DFT-PBEsol gives As substituting for S in La3SO3 in R-3 (1 in 4) a total spin moment per cell of 1 μ_B and a largest local spin magnetic moment μ_spin of 0.022 μ_B.
DFT (LDA) predicts that silicon at the phosphorus position in GaBP2 in P-4m2, #115 (1 in 16) (remark: doubtful) has a total spin moment per cell of 0.158 μ_B and a largest local spin magnetic moment μ_spin of 0.016 μ_B.
DFT-PBEsol gives lanthanum at the uranium position in uranium nitride chloride in P4/nmm, #129 (1 in 8) a total spin moment per cell of 13 μ_B and a largest local spin magnetic moment μ_spin of 1.481 μ_B.
DFT-PBEsol predicts that manganese at the chromium position in CrVMoO7 in P-1, #2 (1 in 4) has a total spin moment per cell of 13 μ_B and a largest local spin magnetic moment μ_spin of 3.177 μ_B.
DFT (LDA) gives a neutral Cl vacancy in KNiIrCl6 in P312 (27-atom cell) a total spin moment per cell of 5 μ_B and a largest local spin magnetic moment μ_spin of 1.358 μ_B.
vdW-DF-cx predicts that molybdenum at the strontium position in strontium dialuminate in C2/c, #15 (1 in 4) has a total spin moment per cell of 4 μ_B and a largest local spin magnetic moment μ_spin of 3.441 μ_B.
BEEF-vdW predicts that gallium at the zinc position in LiZnCl3 in Cmc2_1, #36 (1 in 6) has a total spin moment per cell of 1 μ_B and a largest local spin magnetic moment μ_spin of 0.353 μ_B.
DFT-r2SCAN gives scandium at the titanium position in ordered Hf0.5Ti0.5O2 in Pnc2, #30 (1 in 4) a total spin moment per cell of 1 μ_B and a largest local spin magnetic moment μ_spin of 0.193 μ_B.
DFT-HSE06 predicts that gallium at the zinc position (site 3 of 3) in MgCd2Zn3Te6 in Pm, #6 (1 in 12) (remark: doubtful) has a total spin moment per cell of 1 μ_B.
AM05+U gives bismuth at the copper position in melilite-type Sr2CuSi2O7 (1 in 4) a total spin moment per cell of 2 μ_B and a largest local spin magnetic moment μ_spin of 0.687 μ_B.
DFT-r2SCAN predicts that lead at the aluminum position (site 1 of 2) in In4Al2P5As in Pmm2, #25 (1 in 4) (remark: doubtful) has a total spin moment per cell of 0.500 μ_B and a largest local spin magnetic moment μ_spin of 0.056 μ_B.
DFT-PBEsol gives Se substituting for Br (next to 1 Mn) in Rb2MnBr4 in I4/mmm (1 in 16) a total spin moment per cell of 1 μ_B and a largest local spin magnetic moment μ_spin of 4.343 μ_B.